Simulation summary

ordered GaP₀.₅As₀.₅(0 1 0) [P2₁/m, #11], 17.6 Å thin film | MS-B86bl | electron affinity 4.05 eV